According to DFT-r2SCAN, Pb₂ZrSnO₆ [P4mm, tetragonal] has a crystal density of 8.430 g/cm³, a ⟨d_NN⟩ of 2.141 Å, a lattice parameter along the a axis of 5.816 Å, a cell length c of 4.194 Å and an average of the 6 shortest interatomic distances from the Zr site of 2.092 Å.